Simulation summary

cubic Cu (copper) (Fm-3m, #225), substitutional-interstitial Ir-N pair (Ir on the Cu site), 108-site cell, d_pair = 1.95 Å, 4 host neighbors in common, CN(N–Cu) = 5 | PBEsol on rescaled r2SCAN geometries (remark: not checked against measurements; may not be converged with the k-mesh) | binding energy (positive if they attract) 0.023 eV
cubic Mo (molybdenum) (Im-3m, #229), substitutional-interstitial Al-B pair (Al on the Mo site), 108-site cell, d_pair = 3.51 Å, 2 host neighbors in common, CN(B–Mo) = 6 | r2SCAN (remark: not checked against measurements; too high if a lone guest has a lower form; the interaction reaches far, so further shells and periodic images may matter) | binding energy (positive if they attract) 0.122 eV
hexagonal Ru (ruthenium) (P63/mmc, #194), substitutional Cu-S pair (both on Ru sites), 96 atoms in the defect-free supercell | r2SCAN (remark: this method missed its lab check on indium's pairs in Cu and Ag) | binding energy (of the most stable configuration found, positive if they attract) 0.393 eV